Simulation summary

With HSE06 hybrid DFT, we obtain for an ordinary silicon-silicon bond near the boundary between nitridated SiO2 and the Si(001) surface (1.2 Å into the Si from interface 1, total charge 0, reaction: Si-Si + HCl → Si-Cl + H-Si) (remark: one path at one site in one model; a route with other bond changes is lower; more than one step, with one saddle converged; not checked against measurements) an energy of the transition state with respect to the neutral site plus free HCl of 1.85 eV.